HSE gives orthorhombic Y4Sb3S (space group Cmmm) a N(E) within ~0.4 eV of E_F of 0.232 states/eV per atom. r²SCAN gives Nb-site W (W_{Nb}) (site 1 of 2) in orthorhombic Ti3Nb2VN6 (space group Pmm2) (1 in every 8 substituted) an energy of substitution of 1.19 eV. HSEsol predicts that a neutral Ti antisite on the Ta site (Ti_{Ta}) (6-fold site) in monoclinic Ti3Ta3Si4 (space group C2) (supercell of 30 atoms) has a N(E) within ~0.4 eV of E_F of 0.289 states/eV per atom. WC predicts that a neutral vacant Au site (Va_{Au}) (next to 3 Au, 4 Ca, 3 In and 1 Pd) in trigonal Ca2PdAu3In2 (space group P3m1) (vs. pure elements, 32 atoms/cell) (remark: doubtful: it includes the strain energy of another functional's geometry) has a ΔE_f of 1.21 eV. r²SCAN gives a neutral vacant Cd site (Va_{Cd}) (site 2 of 5) in orthorhombic Cd5ZnSTe5 (space group Pmm2) (supercell of 24 atoms) a calculated largest gap near E_F of 1.134 eV and a calculated occupied-unoccupied gap of 0.000 eV. HSE predicts that the (110) face of monoclinic ordered NaCl0.8Br0.2 (space group C2/m) (thickness t = 7.6 Å) has a calculated minimum direct energy gap of 5.516 eV. HSE predicts that the (11-20) face of rhombohedral Pt2PdGe4 (space group R-3m) (thickness t = 7.9 Å) has a calculated band gap of 0.00 eV. r²SCAN predicts that the (010) face of monoclinic CaBiS2Br (space group C2/m) (thickness t = 8.0 Å) has an electron affinity χ of 3.49 eV. PBEsol+D3(BJ) predicts that monoclinic AgBO2 (space group C2/c) has an average electron effective mass of 0.67 m₀. r²SCAN predicts that Hf5Co2Pt (space group Fmmm) has a lattice parameter along the a axis of 9.035 Å, a cell parameter along the b axis of 9.676 Å and a lattice parameter c of 13.15 Å. MACE-MPA-0 (machine-learned potential) gives the (10-11) face of rhombohedral Co3Cu2 (space group R-3m) (thickness t = 4.3 Å) a surface formation energy of 2.06 J m⁻². GGA-PBEsol gives tetragonal La2Cu4As3 (space group I-4m2) a V/N of 18.8 Å^3/atom.